Simulation summary

Zr2AgNi3In2 (P-4m2), -3% uniaxial strain along [001]
functional: PET-OMat-S (machine-learned potential)
strain energy: 2.633 meV atom⁻¹
uniaxial stress (+ tensile, − compressive): -1.770 GPa

C$_{8}$H$_{18}$As$_{2}$O$_{4}$ (C2/m, #12), under 1 GPa pressure
functional: HSE06+BSE
binding energy of the first direct exciton: 3.323 eV
optical gap (lowest bright exciton): 4.313 eV

HgNaPS$_{4}$ (I$\bar{4}$, #82)
functional: AM05
ΔH$_{f}$: -0.43 eV atom⁻¹

Au$_{2}$CaGa$_{2}$Sr (P$\bar{3}$m1, #164), uniaxial strain ε = -2% along [0001]
functional: PBEsol
mean atomic volume: 22.1 Å3/atom

Cl$_{6}$GePb$_{2}$ (C2/m, #12), using the Pb$_{2}$GeBr$_{6}$ cell parameters
functional: HSE06
calculated smallest direct gap: 3.829 eV
directionally averaged hole effective mass (harmonic mean): 1.821 m_e

2H-vanadium(IV) telluride, using the TaTe$_{2}$ cell parameters
functional: HSE06+D3(BJ)
mean density of states in a window of roughly ±0.2 eV centred on E$_{F}$: 0.133 states/eV per atom
DOS spin polarization near E$_{F}$: 91.54 %
maximum site-projected spin moment: 1.417 μB

Ag$_{2}$Au$_{4}$InMg$_{4}$Pb (P2/m, #10)
functional: r2SCAN+rVV10+SOC
remark: doubtful: it includes the strain energy of another functional's geometry
ΔH$_{f}$: -0.33 eV atom⁻¹

D022 Pt$_{3}$V
functional: optPBE-vdW
mean density of states in a window of roughly ±0.2 eV centred on E$_{F}$: 0.949 states/eV per atom
mean magnitude of the group velocity on the Fermi surface: 3.050 10⁵ m/s
DOS spin polarization near E$_{F}$: 33.52 %
maximum site-projected spin moment: 0.738 μB
lab value: Pt3V (phase not stated): ordered moment = 1 μB (for V, 1.7 K, atomically ordered)

Zr2TiPd2Ni2As4 (Pm), +3% biaxial strain in the (001) plane
functional: PBEsol
mean atomic volume: 16.8 Å3/atom

GdI$_{3}$O$_{9}$ (P2$_{1}$/c, #14)
functional: HSE06
maximum site-projected spin moment: 6.946 μB

Al$_{4}$Mo$_{2}$Pt$_{2}$Ta (C222, #21), under 4 GPa pressure
functional: r²SCAN
mean density of states in a window of roughly ±0.2 eV centred on E$_{F}$: 0.722 states/eV per atom

C$_{18}$H$_{8}$N$_{4}$Te$_{2}$ (C2/m, #12), (001) biaxial strain, ε = +1%
functional: r2SCAN+D3(BJ)
mean atomic volume: 11.0 Å3/atom

Fe$_{3}$Ta$_{2}$Zr (P4/mmm, #123), spin-polarized, FM
functional: HSE06
remark: doubtful
mean atomic volume: 16.1 Å3/atom

BrC$_{3}$N (P2$_{1}$/m, #11)
functional: HSE06+D3
electron effective mass: 1.02 m_e

C$_{13}$H$_{10}$N$_{4}$O$_{5}$ (C2, #5), (010) biaxial strain, ε = -1.5%
functional: r2SCAN+D3(BJ)-ATM
remark: doubtful
directionally averaged hole effective mass (harmonic mean): 3.269 m_e

BiClNdO$_{4}$Sb (I4/mmm, #139)
functional: MACE-MPA-0 (machine-learned potential)
elastic stiffness coefficient c$_{44}$: 2.46 GPa
Poisson's ratio from the Hill-averaged bulk and shear moduli: 0.379